{"formula": "(Ti₀.₆₁Hf₀.₃₉)O₂ glass", "xc": "r2SCAN+rVV10", "remark": "a learned potential made the glass", "electronic dielectric constant": 5.10, "ε_s": 26.1}
{"formula": "amorphous Ca40Si38Al22 oxynitride with 33% N", "xc": "r2SCAN+rVV10", "remark": "a learned potential made the glass", "electronic dielectric constant": 3.19, "ε_s": 10.1}